compound & space group & case & method & remark & result \\
\hline
(110)-oriented tetragonal Ti3Nb2C2N3 surface & I4/mmm & 8.6-Å-thick slab & r2SCAN meta-GGA & - & mean nearest-neighbor separation 2.086 Å; geometric slab thickness excluding atomic radii 6.706 Å; shortest nearest-neighbor distance 1.983 Å \\
Co2Pt2NiAl & - & film with its surfaces parallel to the (010) planes, thickness t ≈ 7 Å (ordered-cell indices), Ru substitution at the outermost Al sites & HISS & doubtful & vacuum work function 4.65 eV \\